Calculated properties

Compound, Case, Theory, Remark, Result
an O vacancy with added H near the interface of orthorhombic Hf0.5Zr0.5O2(100) on amorphous SiO2, 1.8 Å into the orthorhombic Hf0.5Zr0.5O2 from interface 2, HISS, one site in one model; a metastable level in HSE06; the passivant doesn't stay bonded at the defect; its depth differs with its charge; the same calculation in HSE06 missed its lab check, "E(+3/+2) − Ev, orthorhombic Hf₀.₅Zr₀.₅O₂ 4.19 eV; E(+2/+1) − Ev, orthorhombic Hf₀.₅Zr₀.₅O₂ 3.15 eV"
V_O + H near the interface of o-Hf₀.₅Zr₀.₅O₂(100) on amorphous Al₂O₃, "0.7 Å deep in a-Al₂O₃, measured from interface 1", r2SCAN, one site in one model; a metastable level in HSE06; the passivant doesn't stay bonded at the defect; its depth differs with its charge; the same calculation in HSE06 missed its lab check, "E(+3/+2) − Ev, orthorhombic Hf₀.₅Zr₀.₅O₂ 3.36 eV"